Simulation summary

* SnSi3Ge4 [I-42m], +2.4% shear strain between [001] and [110]: HSE06@PBE computed E_g (direct) 0.966 eV
* trigonal InBNP [P3m1], at 5 GPa: DFT-HSE06 computed E_g (direct) 0.730 eV